Computed values

compound	symmetry	method	result
TiAg	Pmma	HSE03	DOS near E$_{F}$ (about ±0.2 eV) 0.637 states/eV per atom; electron spin polarization in an energy window around E$_{F}$ -7.63 %; largest single-site spin moment (m$_{max}$) 1.270 μ_B
Ag$_{2}$CdGeSeTe$_{3}$	Cm	optB88-vdW	average volume per atom 31 Å³/atom